Calculated properties

crystal; space group; system; functional; density of states within about 0.4 eV of the Fermi level [states/eV per atom]
Li2SrTa2Se7; I4/mmm; at the lattice parameters of Li2SrTa2S7; PBE; 0.212